Relaxed structures from a DFT study of Mn on Al's site at the Al core of the 30° Shockley partial in AlAs (F-43m)

They can include metastable forms and reference structures, such as a clean host or a free molecule. Learned potentials proposed many of the starting structures, and made any amorphous part.

The defect in the dipole's cell (Al287As288Mn, net moment 4 μB), relaxed in r2SCAN:
576
Lattice="21.4726 -19.6914 0.9582 20.3661 19.6914 -0.876 0 0 16.0645" pbc="T T T"
As 12.513 9.423 -0.377
Al 14.85 10.235 -0.255
Al 28.779 10.211 -0.294
As 17.216 6.145 -0.204
As 24.19 6.13 -0.169
Al 26.509 6.936 -0.214
Al 19.542 6.953 -0.17
As 19.514 9.411 -0.186
As 26.468 9.394 -0.228
Al 21.836 10.222 -0.18
As 14.876 12.7 -0.231
Al 17.211 13.512 -0.156
Al 24.15 13.495 -0.176
As 21.941 2.856 -0.089
Al 17.283 3.689 -0.136
Al 24.254 3.673 -0.108
As 21.835 12.681 -0.147
As 17.275 15.973 -0.069
As 24.171 15.955 -0.101
Al 15.235 0.417 0.039
Al 22.062 0.401 0.031
Al 19.609 16.807 -0.045
As 12.991 -0.462 0.126
Al 26.91 -2.857 0.228
Al 13.013 -2.927 0.281
As 29.342 -6.949 0.383
As 31.688 -3.591 0.373
Al 10.743 -6.316 0.467
Al 31.67 -6.078 0.475
As 10.777 -3.903 0.471
As 8.404 -7.032 0.6
Al 6.103 -2.905 0.711
Al 34.041 -2.819 0.822
As 6.151 -0.43 0.85
Al 3.912 0.443 0.956
As 41.28 -0.421 1.061
Al 38.982 0.417 1.121
As 34.22 -0.366 1.228
As 4.24 2.886 1.205
Al 6.599 3.687 1.272
Al 34.6 3.763 1.421
As 6.657 6.148 1.373
As 32.311 3.055 1.47
As 34.6 6.207 1.505
Al 9.002 6.938 1.554
Al 11.347 10.269 1.609
As 11.44 2.82 1.665
As 13.706 6.142 1.709
Al 29.995 6.937 1.712
As 29.95 9.403 1.691
As 9.597 -0.618 1.756
Al 13.762 3.682 1.785
As 20.707 6.133 1.845
As 27.676 6.128 1.784
Al 23.028 6.944 1.838
Al 16.039 6.958 1.791
As 16.021 9.419 1.766
As 22.993 9.402 1.824
Al 18.351 10.23 1.82
Al 25.311 10.21 1.787
As 25.3 12.669 1.815
As 18.453 2.862 1.894
As 25.42 2.858 1.9
Al 20.773 3.676 1.907
Al 27.737 3.666 1.872
As 18.365 12.691 1.854
Al 20.689 13.509 1.872
Al 23.061 16.802 1.934
As 23.245 -0.424 2.039
As 30.108 -0.406 1.991
Al 25.549 0.404 2.009
As 20.741 15.97 1.956
As 16.3 -0.416 2.102
Al 11.785 0.404 2.054
Al 18.604 0.409 2.055
As 18.766 -16.812 2.203
Al 21.081 -15.984 2.167
As 21.149 -13.524 2.244
As 21.076 -3.692 2.181
Al 16.434 -2.874 2.21
Al 23.393 -2.876 2.185
Al 32.219 0.779 2.167
Al 16.535 -12.683 2.3
Al 23.472 -12.706 2.253
As 16.536 -10.23 2.329
As 23.495 -10.244 2.282
Al 18.848 -9.419 2.284
Al 25.822 -9.428 2.325
As 18.822 -6.962 2.268
As 25.815 -6.967 2.298
Al 21.138 -6.148 2.251
As 14.137 -3.711 2.308
As 28.104 -3.68 2.276
Al 30.431 -2.827 2.319
Al 14.178 -6.173 2.351
Al 28.144 -6.141 2.367
Al 9.564 -3.02 2.397
As 30.497 -10.275 2.469
Al 11.893 -9.467 2.47
As 11.879 -7.015 2.497
As 32.839 -6.942 2.514
Al 7.243 -6.216 2.615
Al 35.182 -6.154 2.724
As 7.255 -3.762 2.668
Al 7.501 0.413 2.736
As 35.236 -3.689 2.81
Al 37.593 -2.883 2.904
As 2.843 -0.424 2.973
Al 0.552 0.421 3.03
As 37.82 -0.427 3.109
Al 35.536 0.41 3.19
As 7.821 2.824 3.265
As 35.661 2.881 3.434
Al 33.407 6.962 3.536
Al 10.189 3.593 3.606
As 10.183 6.078 3.591
As 12.513 9.421 3.641
Mn 31.298 3.521 3.679
As 31.149 6.063 3.669
Al 12.512 6.944 3.695
Al 28.789 10.224 3.699
As 14.941 2.858 3.833
As 17.211 6.136 3.813
As 24.194 6.131 3.843
Al 19.539 6.949 3.847
Al 26.511 6.945 3.789
As 19.515 9.409 3.83
As 26.475 9.405 3.782
Al 14.847 10.24 3.763
Al 21.839 10.224 3.836
As 14.867 12.708 3.787
Al 24.166 13.505 3.838
As 28.882 2.838 3.857
As 21.943 2.857 3.923
Al 17.274 3.677 3.884
Al 24.254 3.672 3.9
As 21.847 12.687 3.868
Al 17.203 13.514 3.863
As 24.219 15.971 3.912
Al 22.087 0.402 4.038
Al 28.906 0.406 3.984
As 17.258 15.975 3.955
Al 19.59 16.804 3.975
As 26.641 -0.455 4.052
As 19.788 -0.421 4.056
Al 15.081 0.409 4.077
As 22.229 -16.81 4.168
Al 17.605 -15.984 4.225
Al 24.558 -15.982 4.178
As 17.603 -3.699 4.214
As 24.563 -3.71 4.216
Al 19.909 -2.876 4.181
As 12.744 -0.431 4.19
As 17.674 -13.522 4.297
As 24.631 -13.522 4.265
Al 19.988 -12.704 4.26
Al 26.963 -12.707 4.33
As 20.003 -10.244 4.29
As 26.997 -10.241 4.347
Al 22.322 -9.429 4.287
As 15.351 -6.983 4.342
As 22.302 -6.972 4.267
Al 17.658 -6.156 4.278
Al 24.626 -6.162 4.292
Al 12.955 -2.887 4.301
Al 26.883 -2.887 4.252
As 13.07 -10.278 4.439
Al 15.37 -9.439 4.35
As 29.342 -6.946 4.401
As 31.697 -3.596 4.388
Al 29.331 -9.423 4.453
Al 10.689 -6.158 4.488
Al 31.672 -6.084 4.491
As 10.644 -3.664 4.5
As 8.397 -7.009 4.608
Al 6.176 -2.903 4.721
Al 34.06 -2.835 4.807
As 6.437 -0.436 4.816
Al 4.096 0.412 4.942
Al 32.187 0.797 5.011
As 41.211 -0.422 5.09
As 34.327 -0.391 5.176
Al 38.917 0.42 5.16
As 4.271 2.87 5.212
Al 6.617 3.677 5.271
As 6.666 6.142 5.377
Al 34.595 3.777 5.492
As 34.603 6.217 5.529
Al 9.006 6.939 5.563
Al 29.984 6.949 5.639
Al 11.348 10.272 5.625
As 11.396 2.79 5.706
As 13.695 6.124 5.729
As 29.945 9.411 5.683
Al 13.739 3.657 5.811
Al 27.703 3.67 5.812
As 27.669 6.132 5.785
Al 16.03 6.949 5.806
Al 23.029 6.942 5.849
As 16.018 9.413 5.779
As 22.993 9.4 5.839
Al 18.349 10.227 5.834
Al 25.31 10.206 5.798
As 25.295 12.663 5.835
As 18.459 2.862 5.907
As 25.396 2.854 5.92
As 32.344 3.019 5.852
Al 20.777 3.676 5.922
As 20.709 6.133 5.86
As 18.366 12.688 5.865
Al 20.691 13.508 5.882
Al 23.066 16.807 5.934
As 30.222 -0.361 5.954
Al 18.619 0.408 6.04
Al 25.51 0.401 6.044
As 20.746 15.969 5.96
As 16.322 -0.423 6.055
As 23.217 -0.429 6.073
As 18.752 -16.811 6.218
Al 21.07 -15.982 6.182
As 21.071 -3.695 6.205
Al 16.435 -2.879 6.21
Al 23.386 -2.881 6.206
As 21.144 -13.522 6.261
Al 16.54 -12.681 6.323
Al 23.466 -12.698 6.271
As 23.495 -10.238 6.298
Al 18.847 -9.419 6.304
Al 25.823 -9.423 6.345
As 18.82 -6.963 6.29
As 25.82 -6.96 6.315
Al 14.182 -6.178 6.349
Al 21.135 -6.151 6.271
As 14.138 -3.719 6.285
As 28.12 -3.665 6.29
Al 30.449 -2.793 6.324
Al 11.656 0.389 6.272
As 16.536 -10.228 6.354
Al 11.891 -9.472 6.44
As 11.881 -7.021 6.441
Al 28.15 -6.131 6.386
As 30.499 -10.274 6.482
As 32.837 -6.94 6.532
Al 7.238 -6.228 6.638
Al 9.536 -3.017 6.632
Al 35.175 -6.137 6.743
As 7.232 -3.779 6.721
As 35.217 -3.666 6.837
Al 37.575 -2.868 6.926
As 2.87 -0.417 6.917
Al 0.572 0.421 6.997
Al 7.369 0.438 6.959
As 37.724 -0.407 7.146
As 9.54 -0.609 7.255
Al 35.415 0.465 7.259
As 7.783 2.859 7.302
As 35.695 2.905 7.479
Al 10.167 3.612 7.636
As 10.175 6.091 7.609
Al 33.427 7.004 7.555
Al 31.082 3.797 7.747
As 31.105 6.234 7.682
Al 12.509 6.948 7.711
As 12.514 9.424 7.656
Al 28.778 10.212 7.702
As 14.964 2.86 7.846
As 28.831 2.891 7.848
As 17.216 6.145 7.828
Al 26.506 6.937 7.797
As 19.514 9.411 7.846
As 26.468 9.395 7.797
Al 14.849 10.241 7.774
As 14.872 12.708 7.795
Al 29.01 0.448 7.933
As 21.936 2.854 7.946
Al 17.284 3.689 7.896
Al 24.247 3.672 7.922
As 24.188 6.129 7.86
Al 19.543 6.953 7.861
Al 21.837 10.221 7.85
As 21.835 12.681 7.885
Al 17.208 13.517 7.873
Al 24.151 13.494 7.854
As 24.171 15.954 7.93
As 26.715 -0.411 8.041
As 17.271 15.978 7.958
Al 19.606 16.808 7.984
As 19.752 -0.417 8.083
Al 15.236 0.417 8.072
Al 22.06 0.399 8.068
As 22.235 -16.811 8.173
Al 24.565 -15.984 8.181
As 17.586 -3.69 8.233
As 24.58 -3.691 8.23
Al 19.897 -2.872 8.199
As 12.992 -0.462 8.158
Al 17.633 -15.981 8.256
As 17.68 -13.519 8.318
As 24.634 -13.524 8.272
Al 19.992 -12.7 8.28
Al 26.969 -12.717 8.339
As 20.009 -10.24 8.307
Al 22.327 -9.424 8.305
As 22.311 -6.965 8.284
Al 17.649 -6.149 8.296
Al 24.634 -6.149 8.308
Al 13.014 -2.927 8.312
Al 26.902 -2.859 8.262
As 26.999 -10.25 8.361
Al 15.363 -9.425 8.368
As 15.337 -6.967 8.362
As 29.341 -6.95 8.418
As 31.688 -3.592 8.405
As 13.049 -10.231 8.456
Al 29.331 -9.427 8.468
Al 10.744 -6.317 8.493
Al 31.668 -6.078 8.507
As 10.778 -3.903 8.501
As 8.404 -7.032 8.618
Al 6.104 -2.905 8.74
Al 34.043 -2.806 8.851
As 6.151 -0.431 8.881
Al 3.912 0.442 8.987
As 41.263 -0.419 9.084
Al 38.958 0.416 9.141
As 34.2 -0.361 9.235
As 4.242 2.886 9.235
Al 6.601 3.687 9.303
As 6.658 6.148 9.405
Al 34.546 3.757 9.502
As 34.589 6.204 9.543
Al 9.002 6.938 9.586
Al 11.347 10.271 9.642
As 11.44 2.82 9.697
As 32.24 3.026 9.699
As 13.707 6.143 9.741
Al 29.948 7.022 9.698
As 29.935 9.464 9.712
As 9.598 -0.618 9.787
Al 13.763 3.683 9.817
As 27.66 6.146 9.81
Al 16.039 6.961 9.822
As 16.02 9.423 9.796
Al 25.312 10.212 9.813
As 25.3 12.67 9.845
As 18.453 2.863 9.927
As 25.41 2.859 9.937
Al 20.771 3.678 9.941
Al 27.711 3.685 9.878
As 20.707 6.135 9.877
Al 23.028 6.946 9.867
As 22.994 9.404 9.855
Al 18.351 10.233 9.851
As 18.363 12.694 9.884
Al 20.688 13.51 9.902
As 30.071 -0.426 9.96
Al 25.556 0.405 10.048
As 20.739 15.971 9.985
Al 23.06 16.801 9.965
As 16.303 -0.414 10.136
As 23.251 -0.421 10.077
Al 11.785 0.404 10.085
Al 18.606 0.41 10.091
As 18.776 -16.817 10.238
Al 21.087 -15.986 10.199
As 21.077 -3.691 10.214
Al 16.436 -2.871 10.243
Al 23.394 -2.875 10.219
As 21.15 -13.525 10.277
Al 16.531 -12.688 10.337
Al 23.472 -12.706 10.287
As 23.494 -10.245 10.315
Al 18.846 -9.42 10.317
As 18.822 -6.963 10.3
As 25.811 -6.969 10.33
Al 21.138 -6.148 10.283
As 14.138 -3.706 10.341
As 28.095 -3.688 10.307
Al 30.416 -2.826 10.343
Al 32.204 0.668 10.332
As 16.533 -10.233 10.363
Al 25.82 -9.43 10.359
Al 14.18 -6.166 10.383
Al 28.138 -6.145 10.401
Al 9.565 -3.02 10.427
As 30.497 -10.275 10.501
Al 11.894 -9.452 10.495
As 11.88 -7.003 10.528
As 32.839 -6.94 10.546
Al 7.243 -6.216 10.638
As 7.255 -3.762 10.697
Al 35.182 -6.15 10.755
As 35.237 -3.688 10.839
Al 7.501 0.412 10.768
Al 37.592 -2.88 10.935
As 2.838 -0.425 11.001
As 37.814 -0.426 11.136
Al 0.545 0.419 11.055
Al 35.514 0.385 11.228
As 7.821 2.823 11.297
As 35.675 2.863 11.463
Al 10.189 3.593 11.639
As 10.183 6.078 11.623
Al 33.432 7 11.571
Al 31.141 3.839 11.713
As 31.1 6.27 11.699
Al 12.512 6.945 11.727
As 12.513 9.422 11.673
Al 28.777 10.251 11.734
As 17.211 6.139 11.845
Al 26.502 6.957 11.822
As 26.471 9.414 11.816
Al 14.847 10.241 11.794
As 14.866 12.708 11.819
As 14.941 2.86 11.865
As 28.886 2.866 11.871
Al 17.273 3.68 11.916
Al 24.25 3.678 11.937
As 24.19 6.136 11.876
Al 19.54 6.951 11.879
As 19.516 9.412 11.861
Al 21.84 10.225 11.868
As 21.847 12.688 11.899
Al 17.202 13.515 11.895
Al 24.167 13.504 11.87
As 24.218 15.971 11.943
Al 28.993 0.391 12.012
As 21.943 2.858 11.958
As 17.257 15.975 11.986
Al 19.59 16.804 12.006
As 19.796 -0.417 12.091
As 26.69 -0.419 12.089
Al 15.081 0.411 12.11
Al 22.096 0.404 12.077
As 22.236 -16.812 12.197
Al 24.563 -15.982 12.21
As 17.607 -3.695 12.247
As 24.574 -3.695 12.249
Al 19.913 -2.873 12.215
As 12.744 -0.428 12.223
Al 17.61 -15.99 12.254
As 17.676 -13.526 12.328
As 24.633 -13.522 12.297
Al 19.989 -12.704 12.292
As 20.004 -10.242 12.322
Al 22.324 -9.425 12.319
As 22.307 -6.966 12.3
Al 17.662 -6.151 12.311
Al 24.631 -6.152 12.325
Al 12.956 -2.883 12.333
Al 26.896 -2.866 12.283
Al 26.965 -12.706 12.362
As 26.999 -10.241 12.379
Al 15.376 -9.428 12.383
As 15.355 -6.974 12.374
As 29.346 -6.944 12.432
As 31.705 -3.583 12.415
As 13.071 -10.25 12.473
Al 29.333 -9.421 12.485
Al 10.689 -6.151 12.521
Al 31.674 -6.073 12.52
As 10.644 -3.659 12.533
As 8.393 -6.989 12.641
Al 6.177 -2.907 12.753
As 6.436 -0.438 12.847
Al 34.083 -2.842 12.855
Al 32.28 0.666 12.923
Al 4.094 0.41 12.972
As 41.213 -0.424 13.121
Al 38.919 0.416 13.187
As 4.272 2.868 13.245
As 34.425 -0.434 13.278
Al 6.618 3.676 13.303
As 6.667 6.141 13.409
Al 34.576 3.762 13.492
As 34.599 6.208 13.556
Al 9.006 6.938 13.596
As 11.395 2.79 13.738
As 32.29 3 13.661
Al 29.946 7.029 13.723
As 29.934 9.469 13.73
Al 11.347 10.273 13.657
Al 13.739 3.658 13.843
As 13.695 6.124 13.761
As 27.659 6.147 13.823
Al 16.03 6.949 13.838
As 16.018 9.413 13.811
Al 25.31 10.208 13.838
As 18.459 2.864 13.939
As 25.408 2.86 13.949
Al 27.709 3.686 13.864
As 20.709 6.135 13.893
Al 23.029 6.945 13.886
As 22.993 9.402 13.873
Al 18.349 10.227 13.866
As 18.366 12.688 13.897
As 25.295 12.664 13.87
Al 20.691 13.508 13.915
As 30.282 -0.357 14.013
Al 20.777 3.678 13.956
As 20.746 15.97 13.993
Al 23.066 16.806 13.967
As 16.322 -0.42 14.087
As 23.24 -0.422 14.109
Al 18.619 0.41 14.071
Al 25.542 0.405 14.084
As 18.767 -16.815 14.24
Al 21.08 -15.983 14.21
As 21.077 -3.691 14.238
Al 16.437 -2.876 14.242
Al 23.393 -2.875 14.239
As 21.147 -13.522 14.292
Al 23.468 -12.697 14.302
As 23.496 -10.237 14.33
Al 18.848 -9.418 14.336
As 18.822 -6.961 14.323
As 25.821 -6.958 14.346
Al 21.139 -6.148 14.303
As 14.139 -3.714 14.318
As 28.122 -3.665 14.32
Al 11.655 0.389 14.305
Al 16.539 -12.684 14.351
As 16.536 -10.23 14.385
Al 25.824 -9.421 14.376
Al 14.184 -6.172 14.382
Al 28.151 -6.13 14.415
Al 30.448 -2.789 14.352
As 30.499 -10.275 14.514
Al 11.895 -9.457 14.481
As 11.883 -7.009 14.475
As 32.836 -6.938 14.563
Al 7.238 -6.228 14.68
Al 9.536 -3.017 14.667
Al 35.178 -6.15 14.784
As 7.232 -3.779 14.757
As 35.225 -3.686 14.884
As 2.871 -0.417 14.949
Al 37.58 -2.874 14.964
Al 0.573 0.421 15.028
Al 7.367 0.437 14.991
As 37.769 -0.417 15.2
As 9.539 -0.609 15.288
Al 35.472 0.449 15.319
As 7.782 2.858 15.335
As 35.71 2.899 15.465
Al 31.1 3.785 15.63
As 10.175 6.09 15.642
Al 33.432 7.002 15.583
Al 10.166 3.611 15.669
As 31.112 6.226 15.695
Al 12.508 6.947 15.743
As 14.963 2.86 15.878
As 28.85 2.893 15.88
Al 29.056 0.452 15.978
As 19.753 -0.416 16.112
As 26.75 -0.406 16.087
As 22.234 -16.811 16.207
Al 24.565 -15.984 16.214
Al 19.898 -2.871 16.231
Al 17.642 -15.981 16.266
As 17.683 -13.519 16.345
As 24.634 -13.524 16.304
Al 19.994 -12.699 16.309
As 20.01 -10.239 16.338
Al 22.329 -9.422 16.336
As 22.314 -6.963 16.316
Al 17.65 -6.148 16.328
Al 24.637 -6.146 16.34
As 17.587 -3.69 16.264
As 24.586 -3.687 16.263
Al 26.969 -12.717 16.371
As 26.999 -10.249 16.393
Al 15.364 -9.425 16.4
As 15.338 -6.967 16.393
As 13.051 -10.233 16.489
Al 29.332 -9.426 16.499
